Ir(acac)(CO)2 adsorbed on Ir(111) precovered with 5.6 NH per nm², 1.61 nm² cell, acac: acetylacetonate | r2SCAN+rVV10//rev-vdW-DF2 (remark: the same calculation in rev-vdW-DF2 missed its lab check on clean surfaces; the layer has a lower arrangement that the search missed; the search may have missed a lower arrangement of the layer) | adsorption energy (negative if bound) -2.96 eV
OH adsorbate on fluorinated hexagonal La2O3(0001), σ(F) = 15.0 nm⁻², molecular adsorption, coverage 0.83 nm⁻² | RPBE-D3//r2SCAN+rVV10 (remark: not checked against measurements; one of several forms of this termination; the surface is metastable, as it has a lower form; a bond of the surface opens) | adsorption energy (negative if bound) -1.47 eV